Calculated properties

Formula & Space group & Case & Functional & Defect formation energy [eV] \\
\hline
ZrLu₂O₅ & P1 & neutral Lu vacancy, lutetium-rich environment & r²SCAN & 12.20 \\
Ba7YO8 & Fm-3m & neutral O vacancy, O-rich & r²SCAN+rVV10 & 6.42 \\
ZnCu₂GeTe₂S₂ & C2 & neutral S vacancy, sulfur-rich environment & r²SCAN & 2.32 \\
Ho₄GeSi₃ & Pmm2 & neutral Si vacancy, silicon-rich environment & r²SCAN & 2.44 \\
CdPdO2 & Pmna & neutral O vacancy, O-rich & r²SCAN & 2.82 \\
Ta₆BaO₁₆ & Amm2 & neutral O vacancy, oxygen-rich environment & r²SCAN & 5.46 \\
GaInAg₂Te₂Se₂ & C2 & neutral Ag vacancy, silver-rich environment & r²SCAN & 0.63 \\
LaLuO₃ (lanthanum lutetium oxide) & Pnma & neutral O vacancy, oxygen-rich environment & HSE & 6.55 \\